DFT results

Calculations on Be2GeSiN4 (I-4, #82) with HSE06 hybrid DFT yield a net spin moment of 0.0 μ_B/atom.

Calculations on TaON (Pca21, #29) with rev-vdW-DF2 yield a net spin moment of 0.0 μ_B/atom.